Computed values

DFT-r2SCAN gives cubic Bi₃Co₃O₁₁ in Pn3̄ a volume of 10.6 Å³ per atom.

Boltzmann equation in PET-MAD, on a structure that the potential relaxed and DFT didn't predicts that PtSiS in R3m (temperature: 300) has a mean lattice thermal conductivity at 300 K by the Boltzmann equation in a learned potential of 37.23 W/(m K), a lattice thermal conductivity in its best direction at 300 K by the Boltzmann equation in a learned potential of 46.04 W/(m K), a lattice thermal conductivity in its worst direction at 300 K by the Boltzmann equation in a learned potential of 19.61 W/(m K), a ratio of the best direction's lattice thermal conductivity to the worst's at 300 K by the Boltzmann equation in a learned potential of 2.35, a mean lattice thermal conductivity with one isotope of each element at 300 K by the Boltzmann equation in a learned potential of 37.96 W/(m K) and a mean width of the phonons, as a share of their frequency, at 300 K by the Boltzmann equation in a learned potential of 0.50 %.

r²SCAN+rVV10 gives tetragonal AgBe₂AlTe₄ in I4̄ a shear modulus of 27 GPa and a Young's modulus of 71 GPa.

DFT-r2SCAN gives Zr2NbCdB4 in P-6m2 a volume of 12.9 Å³ per atom.

r²SCAN with the gap of HSE06, with independent particles gives orthorhombic ZnAl₂SiN₄ in Pmn2₁ a highest principal long-wave refractive index of 2.06 and an energy of the single oscillator that stands for its dispersion of 10.0 eV.

r²SCAN+rVV10 predicts that hexagonal Zn(NO₂)F₃ in P6₃/m has a net magnetic moment of 0.00 μB per atom.

DFT-r2SCAN gives monoclinic Sr₂LaAlGe₂O₉ in C2/c a shear modulus of 43 GPa and a Young's modulus of 108 GPa.

r²SCAN+rVV10 predicts that hexagonal PbPo in P6₃/mmc has a density of 9.45 g/cm³, an energy above competing phases of 100 meV/atom, a cohesive energy of 3.01 eV/atom and a states at Fermi level of 0.05 per eV per atom. In experiments on PbPo (halite, Fm-3m), the density is 9.6 g/cm³.

DFT-r2SCAN predicts that trigonal Mg₃B₄O in P3m1 has a net magnetic moment of 0.00 μB per atom.

DFT-r2SCAN predicts that monoclinic La₂Co₂Al in C2/c has a calculated band gap of 0.00 eV.

r²SCAN+U gives tetragonal GdNi₁₄O₁₆ in P4/mmm a density of 6.80 g/cm³ and an energy above competing phases of 82 meV/atom.

r²SCAN+U gives hexagonal LiLuMo₃O₈ in P6₃mc (temperature: 300) a lattice thermal conductivity along c at 300 K by the Boltzmann equation in r2SCAN+U of 5.23 W/(m K).